Gd6Zn23 (#225) by r2SCAN → field gradient Vzz (Gd) 16.1 ×10²¹ V/m², field gradient's asymmetry (Gd) 0.03, quadrupole coupling size (Gd) 496 MHz, highest NQR line (Gd) 248 MHz
Sc5Ni2RhIn2 (#127) by r2SCAN → volume 19 Å³ per atom
La2MgSi2 (#127) by r2SCAN → shear modulus 45.4 GPa, Young's modulus 111 GPa, Poisson ratio 0.22, density 4.66 g/cm³, hydrostatic bulk modulus 64.4 GPa, universal anisotropy index 1.0
Ca2MgPd3As4 (P-4m2) by HSE06 → computed band gap 0.0 eV
Y2AlGe2 (#71) by r2SCAN → field gradient Vzz (Ge) 11.4 ×10²¹ V/m², field gradient's asymmetry (Ge) 0.69, quadrupole coupling size (Ge) 54.0 MHz, highest NQR line (Ge) 8.64 MHz
Rb2ZnU3S8 (#160) by r2SCAN+rVV10 → mean Bader basin volume (Rb) 29.2 Å³, mean Bader basin volume (Zn) 15.9 Å³, mean Bader basin volume (U) 19.8 Å³, mean Bader basin volume (S) 33.6 Å³
La4PdIn12 (#229) by r2SCAN → mean Bader basin volume (La) 24.3 Å³, mean Bader basin volume (Pd) 22.8 Å³, mean Bader basin volume (In) 26.8 Å³
NbTeSe (#156) by r2SCAN+rVV10 → wavelength (dip in reflectance) 520 nm, reflectance (dip in reflectance) 32 %